Simulation summary

## LiThF5 in No. 88
DFT-r2SCAN results
shear modulus of elasticity: 40.0 GPa
elastic modulus: 103 GPa
Poisson coefficient: 0.29
density: 5.89 g/cm3
hydrostatic bulk modulus: 82.6 GPa
Ranganathan–Ostoja-Starzewski anisotropy index: 0.49

## Ag3(PF6)Cl2 in C2/m
DFT-r2SCAN results
∂Eg/∂p: -115 meV/GPa
calculated slope of Eg versus the natural logarithm of volume: 2.14 eV
calculated derivative of the smallest direct gap with respect to ln V: 3.44 eV
hydrostatic bulk modulus: 18.7 GPa

## RhPd2Sn4 in No. 12
DFT-r2SCAN results
DOS at EF with SOC: 0.33 per eV per atom

## MgZn2Al6 in No. 12
DFT-r2SCAN results
absorption cross section per unit volume of a small sphere in water from 400 to 700 nm: 3.7 μm²/μm³
absorption cross section per unit volume of a small sphere in water from 700 to 1350 nm: 1.2 μm²/μm³

## FeNiPt in No. 9
DFT-r2SCAN results
ρλ along the worst axis: 14.0 ×10⁻¹⁶ Ω m²
transport spin polarization Pt: 70 %

## CrO in Cccm
r2SCAN+U results
conduction-band effective mass: 1.20 m₀

## HfRhPdAu in No. 47
DFT-r2SCAN results
ε1 at 633 nm: 30
ε″(633 nm): 34

## C32H22As2N4O2 in P-1
r2SCAN+rVV10 results
ΔHf: 0.0 eV per atom

## RbLiMn2I8 in No. 147
r2SCAN+U+rVV10 results
Mn–I nearest-neighbor distance: 2.66 angstrom
Li–I nearest-neighbor distance: 2.91 angstrom
Rb–I nearest-neighbor distance: 4.09 angstrom

## Sc6NiSi2 in P-62m
DFT-r2SCAN results
scandium 3d occupation number per atom: 1.8
occupied Sc 3d band center relative to the Fermi level: -1.44 eV
nickel 3d occupation number per atom: 8.8
occupied Ni 3d band center relative to the Fermi level: -2.17 eV
silicon 3p occupation number per atom: 3.4
occupied Si 3p band center relative to the Fermi level: -2.27 eV

## Ba2TcH6 in Fm-3m
DFT-r2SCAN results
Tc–H nearest-neighbor distance: 1.79 angstrom
Ba–H nearest-neighbor distance: 2.88 angstrom

## LaMoO5 in No. 14
DFT-HSE06 results
calculated energy band gap: 3.7 eV

## K2CaInSb2 in Ibam
r2SCAN+rVV10 results
size of the Ca NMR quadrupolar coupling CQ: 0.891 MHz
Ca NQR frequency ν_NQR (highest line): 0.188 MHz
electric field gradient Vzz at In: -3.55 ×10²¹ V/m²
quadrupole asymmetry parameter for indium: 0.27
size of the In NMR quadrupolar coupling CQ: 66.3 MHz
In NQR frequency ν_NQR (highest line): 11.0 MHz

## Zr4PdPt in No. 124
DFT-r2SCAN results
ρλ along the worst axis: 22.3 ×10⁻¹⁶ Ω m²

## Y8RhZn2 in C2/m
DFT-r2SCAN results
elastic constant C46: 4.1 GPa

## C24H40N2O4 in No. 2
DFT-HSE06 results
calculated min. direct gap: 4.89 eV
calculated electronic band gap Eg with SOC included: 4.89 eV

## Y4AlSe2S in P2/m
DFT-r2SCAN results
ε1 at 633 nm: -0.15
ε″(633 nm): 9.4

## ZrNi5 in P6/mmm
DFT-r2SCAN results
density of states at the Fermi level: 0.80 per eV per atom

## Mo2CuGa5 in No. 65
DFT-r2SCAN results
mean atoms-in-molecules (AIM) charge on Mo: 0.18 e
mean atoms-in-molecules (AIM) charge on Cu: -0.26 e
mean atoms-in-molecules (AIM) charge on Ga: -0.02 e

## Y2AgIn3 in P3m1
DFT-r2SCAN results
unscreened Drude plasma frequency ħω_p: 2.21 eV
unscreened plasma energy (minimum over polarisation directions): 1.48 eV
energy of the lowest-lying plasmon: 12.03 eV
solar absorptivity of the opaque material: 46 %
fraction of daylight transmitted by a 10-nm-thick film: 20 %
hyperbolic window width: 0.02 eV

## KCrSe2 in No. 160
DFT-HSE06 results
calculated energy band gap: 1.6 eV

## K2AgSb in No. 63
r2SCAN+rVV10 results
calculated energy band gap: 1.4 eV

## RbMgAsI6 in No. 149
r2SCAN+rVV10 shifted to the HSE06 gap results
ordinary-ray index of refraction at a wavelength of 589 nm: 2.50
nc(589 nm): 2.38

## ScIr2O6 in No. 162
DFT-r2SCAN results
mean atoms-in-molecules (AIM) charge on Sc: 2.16 e
mean atoms-in-molecules (AIM) charge on Ir: 1.93 e
mean atoms-in-molecules (AIM) charge on O: -1.00 e

## Ag3MnSe4 in No. 121
r2SCAN+rVV10 results
atomic volume: 25 Å3/atom

## Ru6GaAl5 in No. 71
DFT-r2SCAN results
unscreened Drude plasma frequency ħω_p: 6.86 eV
unscreened plasma energy (minimum over polarisation directions): 6.63 eV
energy of the lowest-lying plasmon: 2.17 eV
photon-energy span of the clear window above the plasmon: 0.00 eV
plasmonic figure of merit −ε′/ε″ at 633 nm: 1.4
solar absorptivity of the opaque material: 30 %

## NbV4Ni4P4 in No. 87
DFT-r2SCAN results
shear modulus of elasticity: 111 GPa
elastic modulus: 284 GPa
Poisson coefficient: 0.28
density: 6.94 g/cm3
hydrostatic bulk modulus: 211 GPa
Ranganathan–Ostoja-Starzewski anisotropy index: 0.04

## CaZrNi2As2 in No. 194
DFT-r2SCAN results
interband ε2 at 3 eV: 8.9
interband ε2 at 5 eV: 9.1

## RbPbCuF6 in No. 74
r2SCAN+U results
ΔHf: -2.3 eV per atom

## Ca8Zn2Al in No. 71
DFT-r2SCAN results
interband ε2 at 3 eV: 4.2
interband ε2 at 5 eV: 3.3

## Sr2Pt4InBi3 in P-4m2
r2SCAN+rVV10 results
hyperbolic window width: 0.00 eV
⟨ε2^inter⟩ (800–2500 nm): 29

## La4ZnC in C2/c
DFT-r2SCAN results
carbon 2p occupation number per atom: 3.0
occupied C 2p band center relative to the Fermi level: -2.04 eV